Calculated properties

Within GFN1-xTB (tight binding), Al3PAs2 (Imm2) is found to have a θD from elastic constants of 367.1 K. CdGa2Se3Te (P1) was studied in GGA-PBEsol, where its θD from elastic constants equals 207.8 K. Cd1 Hg1 Te4 Zn2 (I4̄) was studied in DFT-LDA, where its θD from elastic constants equals 187.6 K. F2 K1 Mg2 Na1 O10 Sn4 (C2/m) was studied in GGA-PBEsol, where its θD from elastic constants equals 277.4 K. Within GGA-PBEsol, MgHg2Zn2Te5 (I-4m2) is found to have a θD from elastic constants of 170.7 K. Hg1 Mg1 S4 Zn2 (R3m) was studied in GGA-PBEsol, where its θD from elastic constants equals 264.8 K. Within GGA-PBEsol, Rb2AuI (Cmcm) is found to have a θD from elastic constants of 107.7 K. Be2 Cd1 Se4 Te2 Zn3 (P1) was studied in GGA-PBEsol, where its θD from elastic constants equals 270.0 K. Cu2 O4 Si1 Zn1 (C2/m) was studied in GGA-PBEsol, where its θD from elastic constants equals 503.9 K. Within HSE, Ge2 Ir1 Sr1 (R3̄m) is found to have a θD from elastic constants of 240.7 K. Br6 In2 Se1 (I4/m) was studied in DFT-LDA, where its θD from elastic constants equals 129.4 K. NaLiBe2As2 (P-3m1) was studied in r²SCAN, where its θD from elastic constants equals 439.3 K. Within GGA-PBEsol, HgBe2S2Se (R3m) is found to have a θD from elastic constants of 315.8 K. Mo2RhNi (P4/mmm) was studied in GGA-PBEsol, where its θD from elastic constants equals 473.6 K. Ga1 Mg1 Sc2 (P4/mmm) was studied in HSE, where its θD from elastic constants equals 400.3 K. Within GGA-PBEsol, C2 Hf1 Si1 (P6₃mc) is found to have a θD from elastic constants of 393.9 K. Ga1 Mg2 Pd2 (Immm) was studied in HSE, where its θD from elastic constants equals 284.6 K. Within GGA-PBEsol, V6AlZn (Amm2) is found to have a θD from elastic constants of 423.2 K. Within GGA-PBEsol, As1 Bi1 Li2 O6 (C2) is found to have a θD from elastic constants of 363.9 K. Within GGA-PBEsol, Ca1 Hg1 I2 (R3̄m) is found to have a θD from elastic constants of 95.90 K. Ba1 Cu2 (P6/mmm) was studied in HSEsol, where its θD from elastic constants equals 205.9 K. As1 B1 Ga1 Sb1 (Cc) was studied in PET-OMAD-S (machine-learned potential), where its θD from elastic constants equals 362.4 K. Within MACE-MPA-0 (machine-learned potential), Mn3 Pb1 (P4mm) (remark: doubtful) is found to have a θD from elastic constants of 269.4 K. HfTiMoNi (F-43m) was studied in GGA-PBEsol, where its θD from elastic constants equals 367.8 K. Within r²SCAN, Ge3 Hf1 Mg4 O12 (P1̄) is found to have a θD from elastic constants of 692.3 K. Ca2 O4 Pt1 (Pbam) was studied in GGA-PBEsol, where its θD from elastic constants equals 434.0 K. I4 K2 Te1 (I4/mmm) was studied in GGA-PBEsol, where its θD from elastic constants equals 105.4 K. Within GGA-PBEsol, K1 Rb1 Sb2 Zn2 (P3̄m1) is found to have a θD from elastic constants of 222.1 K. Lu1 O8 V2 Y1 (I4̄) was studied in HSE, where its θD from elastic constants equals 493.5 K. MoTaNb2W4 (C2/m) was studied in GGA-PBEsol, where its θD from elastic constants equals 352.3 K. C4 Hf1 Mo3 (Cmmm) was studied in GGA-PBEsol, where its θD from elastic constants equals 656.4 K. Within MACE-MPA-0 (machine-learned potential), Se3 Sn2 Te1 Zn2 (Cm) is found to have a θD from elastic constants of 139.0 K.